First-principles data

Ru(0001)-(2×2)-O (hcp hollow, 1/4 ML), band of the rock of CH3 bonded to Al (mixed with the rock of CH3 bonded to Al and Ru; Al-C stretch of CH3 bonded to Al; the higher in wavenumber of 2 such; one mode per cell) at the reacting site after the step AlMe3 → AlMe2* + Me*, 1.0 nm² surface cell by r2SCAN+rVV10 (remark: the product may have lower forms) → portion of the band attributable to the stated motion 36 %
(101) surface of α-cristobalite SiO<sub>2</sub> with 4.9 Q³ silanols/nm², band of the symmetric Hf-O stretch of O bonded to C and Hf (one mode per cell) at the reacting site after the step O-Hf(OMe)3* → O-HfH(OMe)2* + H2C=O (earlier: Hf(OMe)4 monomer binds at O-H and loses OMe as MeOH), 1.6 nm² surface cell by r2SCAN+rVV10 (remark: the product may have lower forms; less sure, as it couples to atoms that were held) → portion of the band attributable to the stated motion 72 %
bare Ge(100), with buckled dimers (p(2×2)), band of the skeletal bend at N bonded to two C and Ge (mixed with the Ge-N stretch of N bonded to two C and Ge; skeletal bend at Ge bonded to three Ge and N; one mode per cell) at the reacting site after the step Hf(NMe2)4 → Hf(NMe2)3* + NMe2*, 1.3 nm² cell by r2SCAN+rVV10 (remark: the product may have lower forms) → portion of the band attributable to the stated motion 37 %
amorphous InGaZnO4 with 6.9 OH per nm², band of the bend of OH bonded to Al and In (mixed with the bend of OH bonded to Ga and In; the higher in wavenumber of 2 such; one mode per cell) at the reacting site after the step O-H* + O-AlCl2* → (O)2AlCl* + HCl (earlier: AlCl3 monomer binds at O-H and loses Cl as HCl), 1.2 nm² cell by r2SCAN+rVV10 (remark: one small patch, and a learned potential made the glass; other bonds also changed, which the equation doesn't show; the product may have lower forms) → portion of the band attributable to the stated motion 60 %
β-Si<sub>3</sub>N<sub>4</sub>(0001) with NH<sub>2</sub> and NH coverages of 6.0 and 6.0 nm⁻², band of the rock of CH3 bonded to Si (the higher in wavenumber of 2 such; 2 modes per cell) at the reacting site after the step N-H* + SiMe2(NMe2)2 → N-SiMe2(NMe2)* + HNMe2, 1.5 nm² surface cell by r2SCAN+rVV10 (remark: the product may have lower forms) → portion of the band attributable to the stated motion 58 %
hydroxylated m-HfO<sub>2</sub>(-111) surface (OH coverage: 2.3 nm⁻² terminal, 2.3 nm⁻² bridging), band of the antisymmetric Hf-O stretch of O bonded to three Hf and Mo (mixed with the antisymmetric Mo-F stretch of F bonded to Hf and Mo; the lower in wavenumber of 2 such; one mode per cell) at the reacting site after the step O-H* + MoF6 → O-MoF5* + HF, 1.3 nm² surface cell by r2SCAN+rVV10 (remark: other bonds also changed, which the equation doesn't show; the product may have lower forms; less sure, as it couples to atoms that were held) → portion of the band attributable to the stated motion 46 %